[r²SCAN] Sc2B2O5F2 (space group Cmmm): formation energy per atom = -3.36 eV per atom
[r²SCAN] Zr4Li6S11 (space group C2/m): formation energy per atom = -1.71 eV per atom